Crystal	Space group	Case	Functional	Remark	Result	observed
half-Heusler lithium zinc phosphide	-	neutral missing Li atom (v_Li), simulation box of 24 atoms	PBE+D3(BJ)	-	calculated largest energy gap near the Fermi level 1.393 eV; calculated HOMO-LUMO energy gap ΔEHL 0.000 eV	undoped LiZnP (half-Heusler, F-43m): band gap 2.04 eV
(001)-oriented orthorhombic strontium zirconium oxide surface	Pnma, orthorhombic	8.6 Å thick layer	r2SCAN meta-GGA	-	electron affinity (EA) 1.97 eV	-
BiAsF10	P4/m	-	PBE+D3(BJ)	doubtful	average volume per atom 15.5 Å3/atom	-
Mg2AsI	P3m1	neutral As vacancy, 36-atom cell, from the pure elements	DFT (PBEsol)	-	energy of formation 3.10 eV	-
Ge3HfSi2N8	C2, monoclinic	-	DFT-LDA	doubtful	directionally averaged hole effective mass (harmonic mean) 1.520 mₑ	-
Zr2TiC3	Immm	(001) surface, 9.7 Å film	DFT (PBE)	-	WF 3.04 eV	-
(010)-oriented CoPtNi surface	Imm2, orthorhombic	7.3 Å thick layer	DFT (PBE)	-	magnetic moment per atom 1.03 μ_B/atom	-
Sn2Ge5Si	R3m, rhombohedral	Bi at the Sn position (Bi_Sn) (next to 4 Ge), Bi doping level: 12.5%	r2SCAN meta-GGA	-	lattice parameter a 4.172 angstrom; c 41.04 angstrom; mean distance between the dopant and its 4 nearest neighbours 2.725 angstrom; ΔV_atom/V_atom 1.418 %	-
beta-AlGaO3	-	Zn at the Al position (Zn_Al), Zn doping level: 16.7%	DFT (PBE)	-	cell spin magnetic moment 1 μ_B; highest spin magnetic moment among all atomic sites 0.166 μ_B	-
Sc3CuRu2	P-3m1, trigonal	-	r2SCAN meta-GGA	-	calculated band gap 0.00 eV	-
In2AlPAs2	Imm2, orthorhombic	-	SCAN	doubtful: it includes the strain energy of another functional's geometry	ΔEf -0.42 eV atom⁻¹	-
Sc3AlN4	R-3m, rhombohedral	-	DFT (PBE)	-	calculated band gap 0.28 eV	-
MgZnCl4	C2/m, monoclinic	free-standing 2D crystal, number of layers: 2	PBE+D3(BJ)	-	electron affinity (EA) 3.16 eV	-
Cd2Al3InO8	R-3m, rhombohedral	-	DFT-LDA	-	me* 0.27 mₑ	-
Si3C	P3m1, trigonal	N at the C position (N_C) (site 1 of 3), N doping level: 16.7%	DFT (PBEsol)	-	density of states within about 0.4 eV of the Fermi energy 0.232 states/eV per atom	-
Cu2ScGaO4	P-3m1, trigonal	neutral missing Ga atom (v_Ga), 32-atom host supercell, chemical potentials taken from the elemental phases	PET-OMat-S (machine-learned potential)	-	energy of formation 6.33 eV	-